Simulation summary

Task: estimate the r2SCAN+rVV10 result for BaPt2SnBi (space group P21/m).
Answer: optical reflectivity R at 450 nm 40 %, optical reflectivity R at 550 nm 54 %, optical reflectivity R at 633 nm 57 % and optical reflectivity R at 650 nm 57 %